Q: What does harmonic transition-state theory on rev-vdW-DF2 give for the CNC(CH2)NC* fragmentation step giving CH2CNC* + CN* on an Rh(111) slab (remark: this method missed its lab check on barriers)?
A: The log10 k_fwd (s⁻¹) at 200 °C is -0.1, the log10 k_fwd (s⁻¹) at 300 °C is 2.1, the log10 k_fwd (s⁻¹) at 400 °C is 3.7 and the log₁₀(k_−1/s⁻¹), reverse step, per site with θ = 1 for each reacting adsorbate, T = 300 °C is 6.1.

Q: What does vdW-DF2 give for F2 adsorbed on bare NiSi(010), in the setting Pnma, whose b is the shortest axis (coverage 0.89 per nm², reacted: split into 2 × F (on Si), 1 F-F bond opened) (remark: not checked against measurements; the thin slab distorts; the surface is metastable, as it has a lower form)?
A: The reactive adsorption energy from the gas (negative if exothermic) is -8.62 eV.

Q: What does DFT-PBEsol give for Au5 cluster on Ta(110) (most stable cluster geometry obtained, surface reaction not included) (remark: the same calculation in r2SCAN+rVV10 missed its lab check)?
A: The energy gain per atom on clustering of isolated adatoms (positive if clustering is favorable) is 0.02 eV, the binding energy of one atom to the rest of the adsorbed cluster, relative to an isolated adatom (positive if bound) is 0.04 eV, the ΔE per atom relative to bulk metal is -0.87 eV, the E_bind per atom, free-atom reference (positive = stable) is 4.60 eV and the energy to split into supported clusters of 3 and 2 atoms is 0.13 eV.

Q: What does rev-vdW-DF2//r²SCAN+rVV10 give for the reaction C6H17N2Si* + H2 → SiMe2(NMe2)2 + H* at a full inhibitor layer of bis(dimethylamino)dimethylsilane (bound by SiMe2(NMe2)2 → SiC6H17N2* + ½ H2; 2.0 per nm²) on bare molybdenum(110) (simulation cell cross-section 1.54 nm²) (remark: r2SCAN+rVV10 missed its lab check on layers' densities and losses; a barrierless path may exist; a higher saddle may lie on the way)?
A: The transition-state energy relative to the separated reactants is -0.06 eV and the max ΔE‡ from a minimum on the path is 1.05 eV.

Task: estimate the hybrid DFT (HSE06) result for N_O in amorphous In-Ga-Zn-O (In:Ga:Zn = 3:1:1) (O site initially coordinated by four In (2.10, 2.18, 2.23, 2.40 Å), Fermi level at the CBM, chemical potentials from ½N2 and ½O2) (remark: a learned potential made the glass; not checked against measurements, and a related check on crystals missed; one site in one model).
Answer: defect formation energy E^f[X^q] for q = +1 6.03 eV and defect formation energy E^f[X^q] for q = -1 3.83 eV

Q: What does DFT-PBEsol give for Si lattice sites left vacant at random in cubic CoSi2 (Fm-3m) (Si-site fraction 4%, overall site fraction 2.9/100)?
A: The closest Co···Co contact is 3.19 Å, the smallest separation between any cobalt atom and its nearest silicon neighbour is 2.24 Å and the closest Si···Si contact is 2.51 Å.

Task: estimate the DD-RSH-CAM result for carbon substituting for hafnium in orthorhombic ordered Hf0.5Zr0.5O2 (Cmmm).
Answer: C–O nearest-neighbour bond length for charge -2 1.26 Å and magnitude of the C displacement from its lattice site for defect charge -2 1.86 Å

Task: estimate the rev-vdW-DF2 result for NiI2 adsorbed on Ni-terminated δ-Ni2Si(100) (axes b < a < c) (remark: some starts fell apart, so it may be short-lived).
Answer: minimum adsorbate–surface Ni–Si distance 2.28 Å, shortest Ni-Ni bond length at the adsorbate/surface interface 2.50 Å, minimum adsorbate–surface I–Ni distance 2.64 Å, minimum adsorbate–surface I–Si distance 3.10 Å and largest Ni-I bond length inside the adsorbate 2.59 Å

Task: estimate the ωB97M-V/C-PCM//B3LYP-D4 result for the aqueous cleavage of the Si-O bond of Si(CH3)3-OSi(OH)3 (a cluster model of a silylated oxide or low-k film) by water (helped by H2PO4⁻) (direct reaction in 1 M etchant without forming an adduct, 3 extra explicit solvent waters) (remark: this method missed its lab check; the change with temperature is unreliable).
Answer: per-bond log10 TST rate (rate in s⁻¹) for 1 M etchant at T = 80 °C -6.7 and per-bond log10 TST rate (rate in s⁻¹) for 1 M etchant at T = 160 °C -5.0

Task: estimate the PBEsol on rescaled r²SCAN geometries result for Cl migration by the interstitial mechanism in CuAl2 (I4/mcm) (remark: not checked against measurements).
Answer: E_m along [001] (no ZPE) 0.83 eV and diffusion barrier along [001] with r2SCAN zero-point correction 0.81 eV

Q: What does scalar-relativistic LDA give for the rubidium–tungsten neutral-atom pair in isolation (lowest electronic state found, head-on collision, vs. center-of-mass energy) (remark: not checked against measurements)?
A: The closest-approach distance at 300 eV is 0.935 Å, the closest-approach distance at 1000 eV is 0.690 Å and the closest-approach distance at 3000 eV is 0.509 Å.

Q: What does DFT-PBEsol give for Ti2PbC MAX phase (remark: not checked against measurements)?
A: The λ is 0.310, the electron–phonon transport coupling parameter λ_tr for current along a is 0.343, the transport EPC constant λ_tr (c axis) is 0.356 and the logarithmic average phonon frequency ω_log is 26.4 meV.

Task: estimate the r²SCAN-D4/SMD//B3LYP-D4 result for the aqueous cleavage of the Si-C bond of Si(OH)3-CH2OH (a cluster model of a low-k film, as made or after a plasma) by acid hydrolysis with H3O⁺ (3 further explicit waters, etchant at 1 mol/L, dissociative path) (remark: this method missed its lab check; probably too high, as the hydronium must stay beside the bond).
Answer: ΔG_RC relative to isolated reactants (T = 25 °C) 18.5 kJ/mol, Gibbs energy of the first transition state relative to the separated reactants (Si-C breaks and H transfer, 25 °C) 167.1 kJ/mol, Gibbs energy of the reaction intermediate referenced to the infinitely separated reactants (after bond scission, with no group in its place, 25 °C) 99.0 kJ/mol and ΔG(separated reactants → product complex) at 25 °C -93.5 kJ/mol

Q: What does r²SCAN molecular dynamics give for the recoil ejection of Cu from the surface of initially bare Cu(111), then modified (added F: 1.5 per nm²) (kick along the outward normal to the Cu atom, which has 9 Cu-Cu and 1 Cu-F bonds to the surface and lies 1.40 Å below the highest atom, 0.66 nm² cell at 0 K, one trajectory after a recoil of 5.706 eV) (remark: may be off, as the trajectory didn't conserve energy well)?
A: The restoring force on the copper atom at t = 13.99 fs is 1.74 eV/Å, the restoring force on the copper atom at t = 25.69 fs is 1.51 eV/Å, the restoring force on the copper atom at t = 40.74 fs is 1.30 eV/Å, the restoring force on the copper atom at t = 57.29 fs is 1.62 eV/Å, the restoring force on the copper atom at t = 76.2 fs is 1.55 eV/Å and the restoring force on the copper atom at t = 95.81 fs is 1.12 eV/Å.

Q: What does r²SCAN+rVV10 give for InMe3 adsorbed on 4H-SiC(0001), with one OH on each top Si atom (adsorbed as the whole molecule, 1.02 per square nanometre) (remark: not checked against measurements; an idealized termination)?
A: The adsorption energy, defined as E(adsorbate/surface) − E(surface) − E(free adsorbate) is -0.69 eV.

Q: What does PBEsol + transition-state theory with r²SCAN vibrations give for Al3Y (P63/mmc) (0.2 at.% excess Y) (remark: the same calculation in r2SCAN missed its lab check on diffusion in compounds; a lower path may exist)?
A: The in-plane (basal) diffusion activation energy Q of Al at 300 °C (net atomic transport, not tracer) is 2.35 eV, the log10 D of Al (D in cm²/s, net transport, not tracer) at 100 °C, perpendicular to the c axis is -34.6, the log10 D of Al (D in cm²/s, net transport, not tracer) at 300 °C, perpendicular to the c axis is -23.5 and the log10 D of Al (D in cm²/s, net transport, not tracer) at 400 °C, perpendicular to the c axis is -20.5.

Task: estimate the HSE06 on r²SCAN geometries result for a Ga atom (bonded to 4 O; 3.40 Å from the defect) at an O vacancy (charge 0; the missing O was bonded to 1 In and 2 Ga; nearest metals In at 1.1 Å, Ga at 1.5 Å, Ga at 3.2 Å, Ga at 3.3 Å and Ga at 3.4 Å) in amorphous multicomponent oxide with In, Ga and Zn cations in a mole ratio of 1:4:1 (remark: such values missed their lab check; a learned potential made the glass; includes a lasting rearrangement of the glass).
Answer: gallium-71 quadrupolar coupling C_Q 17.2 MHz

Task: estimate the HSE06 on r²SCAN geometries result for an O atom (bonded to 3 Zn; 3.23 Å from the defect) at an O vacancy (charge 0; the missing O was bonded to 2 Ga and 2 Zn; nearest metals Ga at 1.4 Å, Ga at 1.6 Å, Zn at 2.1 Å, Zn at 2.5 Å and Zn at 3.3 Å) in amorphous multicomponent oxide with In, Ga and Zn cations in a mole ratio of 1:3:6 (remark: such values missed their lab check; a learned potential made the glass).
Answer: C_Q(¹⁷O) 4.50 MHz

Q: What does PBEsol ΔSCF on r²SCAN+rVV10 geometries give for an N atom (bonded to N and O, and to Ta of the surface) of intact adsorbed N2O on bare cubic TaN(100), distorted (coverage 0.65 per nm²) (remark: not checked against measurements; the thin slab distorts; the surface is metastable, as it has a lower form; the slab is probably too thin, so it may be 0.4 eV off; at best metastable, as a reacted form is lower)?
A: The core-level N 1s binding-energy shift (relative to N bonded to N and O in gaseous N2O, after adding the adsorbate-free surface's work function) is -9.26 eV.

Task: estimate the rev-vdW-DF2//r²SCAN+rVV10 result for the etch reaction Ag(s) + HI(g) + PMe3(g) → AgI(PMe3)(g) + 0.5 H2(g) of solid silver (Fm-3m) (remark: only r2SCAN+rVV10 has a lab check's verdict).
Answer: ΔE_rxn per atom removed (overall reaction) -0.52 eV

Task: estimate the optB88-vdW//rev-vdW-DF2 result for the reaction Ir(acac)3(g) + 21/2 O2(g) → Ir(s) + 9 CO2(g) + 6 CO(g) + 15/2 H2(g) + 3 H2O(g) (acac: acetylacetonate) (remark: this method missed its lab check, putting depositions too far uphill).
Answer: reaction energy (electronic) -34.13 eV, Gibbs free energy of reaction at 200 °C and 1 bar partial pressure of each gas -44.95 eV, Gibbs free energy of reaction at 300 °C and 1 bar partial pressure of each gas -46.86 eV and Gibbs free energy of reaction at 400 °C and 1 bar partial pressure of each gas -48.78 eV

Q: What does DFT (LDA) give for wz-Ga0.75Sc0.25N with a cation-site In concentration of 16.7% (stress-free, single Ga28Sc12In8N48 special quasirandom structure, lowest-barrier path found without constraints for polarization reversal in 48 formula units) (remark: not checked against measurements)?
A: The energy barrier for polarization reversal is 90.7 meV per formula unit.

Q: What does DFT (r2SCAN) give for a Zn atom (neighbours O at 1.99, 2.01, 2.03 and 2.10 Å; H at 1.86 Å; nearest metal Ga at 2.81 Å; 1.86 Å from the defect) at interstitial H (charge 0; as H on metal; nearest metals Zn at 1.9 Å, Zn at 1.9 Å, In at 2.8 Å, In at 3.0 Å and Ga at 3.2 Å) in amorphous multicomponent oxide with In, Ga and Zn cations in a mole ratio of 2:3:1 (remark: a learned potential made the glass; the isotropic part lacks core polarization; this form is never the stable one in HSE06)?
A: The zinc-67 isotropic hyperfine constant is -27.1 MHz, the ⁶⁷Zn hyperfine coupling A_xx (smallest-magnitude principal value) is -15.2 MHz, the intermediate-magnitude principal value of the ⁶⁷Zn hyperfine tensor is -24.5 MHz and the largest-magnitude principal value of the ⁶⁷Zn hyperfine tensor is -41.4 MHz.

Task: estimate the r²SCAN-D4/SMD//B3LYP-D4 with 12 explicit outer waters result for the aqueous half-reaction [CoF4(H2O)2]⁻ + e⁻ ⇌ [CoF4(H2O)2]²⁻ (remark: the method's mean absolute error on like measurements is 0.30 V).
Answer: standard reduction potential E° versus the standard hydrogen electrode 0.72 V

Task: estimate the PBEsol with spin–orbit coupling + Boltzmann transport result for clean, flat Si-terminated C40-TaSi2(10-11) surface (termination whose next layer down is (Si) at a depth of 0.67 Å, minimal surface unit cell) (remark: the same calculation in r2SCAN missed its lab check on pure metals; a lower electronic state was found but not used).
Answer: 1 - p (0 for a specular surface) 0.529, current-direction-averaged slope of film resistivity versus inverse thickness per surface, thick-film limit 21.37 μΩ cm nm, surface-scattering contribution to the resistivity–thickness product per surface, thick-film limit, current along [1-210] 15.41 μΩ cm nm, surface-scattering contribution to the resistivity–thickness product per surface, thick-film limit, current along [10-1-2] 27.33 μΩ cm nm, diffuse fraction (1 − p) for the unrelaxed atomic positions, 0 for mirror-like reflection 0.556 and dρ/d(1/t) per surface in the thick-film limit for specularity parameter p = 0 40.36 μΩ cm nm

Task: estimate the rev-vdW-DF2 result for F-doped Janus 2H-WSSe monolayer, F on the S sublattice, free-standing (remark: not checked against measurements).
Answer: E_form (neutral) relative to the isolated F2 molecule and α-S 0.08 eV

Task: estimate the scalar-relativistic r²SCAN result for an isolated pair of neutral Sb and W atoms (lowest electronic state found, relative to the separate atoms) (remark: not checked against measurements).
Answer: interaction energy at a separation of 0.4 Å 8261.9 eV, interaction energy at a separation of 0.45 Å 5703.5 eV, interaction energy at a separation of 0.5 Å 4065.0 eV, interaction energy at a separation of 0.6 Å 2217.6 eV, interaction energy at a separation of 0.7 Å 1268.8 eV and interaction energy at a separation of 0.8 Å 747.0 eV

Task: estimate the r²SCAN+rVV10 result for a free-standing (-111) film of 6 cation layers cut from monoclinic (P21/c) ZrO2 (2×1 cell, bare) (remark: not checked against measurements).
Answer: vertical distance from cation layer 1 to cation layer 2, counted from the surface and averaged over the upper and lower faces 3.175 Å, vertical distance from cation layer 2 to cation layer 3, counted from the surface and averaged over the upper and lower faces 3.165 Å and vertical distance from cation layer 3 to cation layer 4, counted from the surface and averaged over the upper and lower faces 3.166 Å

Q: What does DFT (r2SCAN) give for ZnO (hexagonal, P63mc) with 2.78% Al occupancy on the Zn site (1.2×10²¹ cm⁻³) (periodically doped with neutral impurities, r2SCAN cell parameters from before doping) (remark: not checked against measurements)?
A: The average linear lattice expansion if the cell were free to relax is -0.022 %, the relative change in lattice parameter c on relaxing the cell is 0.074 %, the lattice strain perpendicular to the c axis upon cell relaxation is -0.070 %, the fractional lattice constant change divided by dopant number density is -0.19 Å³ and the computed lattice-strain contribution to the doping-induced band gap change is -0.001 eV.

Q: What does hybrid DFT (HSE06) give for a Si dangling bond (backed by three N) with Sb in place of the Si near the interface of SiO2 on Si3N4 (2.0 Å into the amorphous Si3N4 from interface 1) (remark: one site in one model; the defect moves or rebonds away from this site)?
A: The total spin magnetisation in charge state -2 is 0.00 Bohr magnetons, the shortest bond distance from the Sb atom, to a neighbouring N, charge state -2 is 2.043 Å and the IAO charge of the Sb atom, charge state -2 is 0.94 e.

Task: estimate the RPBE//rev-vdW-DF2 result for an adlayer of SiCl on Si-terminated ZrSi2(021) (axes c < a < b) (0.92 nm² cell) (remark: not checked against measurements).
Answer: ΔE_f per adsorbate at θ = 8.7 nm⁻² (ref. SiH4(g), HCl(g), H2(g)) -0.47 eV and ΔE_f per adsorbate at θ = 9.8 nm⁻² (ref. SiH4(g), HCl(g), H2(g)) -0.37 eV

Task: estimate the ωB97M-V/SMD//B3LYP-D4 result for the Ge–Si oxidation reaction between HO2⁻ and the GeH(GeH3)2–SiH3 molecular cluster model of SiGe in aqueous solution (explicit solvation by 3 extra waters, 1 molar etchant, oxidation in more than one elementary step) (remark: this method missed its lab check; ωB97M-V's barriers for Ge and SiGe are far above those from measured etch rates).
Answer: gas-phase electronic contribution to the activation free energy at 25 °C -115.6 kJ/mol, solvation contribution to the Gibbs free energy of activation (implicit solvent, 25 °C) 106.4 kJ/mol, zero-point energy contribution to the Gibbs free energy of activation at 25 °C 3.9 kJ/mol, ΔH‡_thermal (25 °C, excl. ZPE) 1.6 kJ/mol and -TΔS term in the Gibbs free energy barrier at 25 °C 49.6 kJ/mol